First-principles data

CsMg₄PAs₂ (No. 123)
functional: HISS
elastic Debye temperature: 278.2 K

SrPb₅Se₆ (No. 12)
functional: GGA-PBEsol
elastic Debye temperature: 206.9 K

CdBe₆S₇ (No. 160)
functional: GGA-PBEsol
elastic Debye temperature: 551.2 K

TiTaMo₂ (No. 216)
functional: GGA-PBEsol
elastic Debye temperature: 333.1 K